| Compound | Symmetry | Functional | Result |
|---|---|---|---|
| Li₂TeSeO₆F₂ | Cm | rVV10 | Hill-averaged shear modulus G_H 9.84 GPa; Young's modulus (Voigt–Reuss–Hill average) 25.28 GPa; highest zone-center phonon frequency of the computed cell 912.5 cm-1; ΔE_mix vs. C2/m LiSeO₃F and C2/m LiTeO₃F 3.333 meV atom⁻¹; Voigt-Reuss-Hill Poisson ratio ν_VRH 0.285 |
| RuCuAl | I4mm | PET-OMat-S (machine-learned potential) | Hill-averaged shear modulus G_H 51.46 GPa; Young's modulus (Voigt–Reuss–Hill average) 139.7 GPa; Voigt-Reuss-Hill Poisson ratio ν_VRH 0.357; polycrystalline longitudinal elastic wave velocity v_l 5.369 km s⁻¹; shear sound speed (polycrystalline) 2.533 km s⁻¹; elastic-constant Debye temperature T_D 358.9 K |